DFT results

the reaction Mo(cyclo[CCHCHCHCH])CpCl2* → MoCpCl2* + cyclo[CCHCHCHCH]* on Mo(110) by harmonic transition-state theory on RPBE//rev-vdW-DF2 -> log10 of the forward rate constant in s⁻¹ (200 °C) 2.7, log10 of the forward rate constant in s⁻¹ (300 °C) 4.5, log10 of the forward rate constant in s⁻¹ (400 °C) 5.7, log10 of the backward rate constant in s⁻¹ (300 °C, per site at unit coverages) 5.0
reaction Ru(C2H5)Cp(CO)2* + O* → Ru(C2H5)Cp(CO)* + CO2* on Ru(0001) by harmonic transition-state theory on rev-vdW-DF2 (remark: this method missed its lab check on barriers; the saddle is only one stage's, and another may be higher; DFT didn't follow the whole path) -> log10 of the forward rate constant in s⁻¹ (200 °C, per site at unit coverages) -4.1, log10 of the forward rate constant in s⁻¹ (300 °C, per site at unit coverages) -1.2, log10 of the forward rate constant in s⁻¹ (400 °C, per site at unit coverages) 0.9, log10 of the backward rate constant in s⁻¹ (300 °C, per site at unit coverages) 5.2
dissociation of CH2CHCHCH* into CHCHCHCH* and H* on Si-terminated hexagonal MoSi2(10-11) by harmonic transition-state theory on rev-vdW-DF2 (remark: this method missed its lab check on barriers; the barrier may be far too high, as the path may not begin at the reactant's lowest pose) -> log10 of the forward rate constant in s⁻¹ (200 °C) 5.4, log10 of the forward rate constant in s⁻¹ (300 °C) 6.7, log10 of the forward rate constant in s⁻¹ (400 °C) 7.6, log10 of the backward rate constant in s⁻¹ (300 °C, per site at unit coverages) 5.0
decomposition SiH2I2* → SiH2I* + I* over Si-terminated IrSi(011), indexed with b < a < c by harmonic transition-state theory on RPBE//rev-vdW-DF2 (remark: it probably has a faster way to split; the saddle is mainly another motion than the bond's breaking; further bonds break past the saddle; the reactant is unbound in this method, so this means little) -> log10 of the forward rate constant in s⁻¹ (200 °C) 11.0, log10 of the forward rate constant in s⁻¹ (300 °C) 11.2, log10 of the forward rate constant in s⁻¹ (400 °C) 11.4
elementary step CH3C(O)2CHC(CH3)O* + * → CH3C(CH)O* + CH3C(O)O* on Ir(111) by harmonic transition-state theory on rev-vdW-DF2 (remark: this method missed its lab check on barriers) -> log10 of the forward rate constant in s⁻¹ (200 °C) 11.6, log10 of the forward rate constant in s⁻¹ (300 °C) 11.9, log10 of the forward rate constant in s⁻¹ (400 °C) 12.1, log10 of the backward rate constant in s⁻¹ (300 °C, per site at unit coverages) -0.8
breakdown of CCHCHCHCCHCHC* into CHCHCHC* and CCHCHC* on an Rh(111) surface carrying a preadsorbed I layer of 3.0 atoms per nm², simulation cell of 1.01 nm² in the surface plane by harmonic transition-state theory on optB88-vdW//rev-vdW-DF2 (remark: the same calculation in rev-vdW-DF2 missed its lab check on clean surfaces' barriers) -> log10 of the forward rate constant in s⁻¹ (200 °C) 2.8, log10 of the forward rate constant in s⁻¹ (300 °C) 4.8, log10 of the forward rate constant in s⁻¹ (400 °C) 6.1, log10 of the backward rate constant in s⁻¹ (300 °C, per site at unit coverages) 2.4
reaction AlH(EtCp)* → AlH* + (EtCp)* on Al/Co-terminated CoAl(110) by harmonic transition-state theory on rev-vdW-DF2 (remark: this method missed its lab check on barriers; no saddle, and the path may rise further) -> log10 of the forward rate constant in s⁻¹ (200 °C) 5.3, log10 of the forward rate constant in s⁻¹ (300 °C) 6.8, log10 of the forward rate constant in s⁻¹ (400 °C) 7.8, log10 of the backward rate constant in s⁻¹ (300 °C, per site at unit coverages) 5.8